Calculated properties

gaseous MoO2Cl2, name: dichlorodioxomolybdenum by B2GP-PLYP-D3(BJ)//ωB97X-D3(BJ) (remark: not checked against measurements) -> adiabatic ionization energy 11.96 eV, vertical electron affinity 1.61 eV, adiabatic electron affinity 2.38 eV, anion vertical detachment energy 2.72 eV